Computed values

crystal  space group  case  theory  result
Cu6SnO8  Fm-3m  neutral O interstitial, 30-atom cell, from the pure elements  SevenNet-l3i5 (machine-learned potential)  ΔEf 0.7 eV
Cu₃LaP₂(100)  #12  19.8 Å thin film  MACE-MPA-0 (machine-learned potential)  γ_surf 1.3 J/m2
Nb₂SrKO₆  #65  O-site C (site 1 of 2), 1/18 substitution  DFT-HSE06  average DOS within approximately ±0.4 eV of the Fermi level 0.123 states/eV per atom
In₃Pd₂  #164  Pd-site Sn, 25% Sn-doped  r²SCAN+SOC  average DOS within approximately ±0.4 eV of the Fermi level 0.412 states/eV per atom